DFT results

Within PBEsol ΔSCF on r2SCAN+rVV10 geometries, a surface Ru atom (bonded to 9 Ru, and to Cl of the adsorbate; level with the adsorbate-free surface's top heavy atom; one of 8 alike) beside the adsorbed product of the step TiCl2* → TiCl* + Cl* (earlier: TiCl4 dissociates at its bond to Cl, then the fragment gives Cl to the face) on clean Ru(0001) surface (adsorbed at a surface density of 0.99 × 10¹⁴ per cm²) (remark: its lab check passed, but had no case like this; the product may have lower forms) is found to have a core-level Ru 3d5/2 binding energy (from the Fermi level, calibrated to one measured line) of 279.78 eV and a core-level Ru 3d5/2 binding-energy shift (relative to the substrate's own line) of -0.21 eV.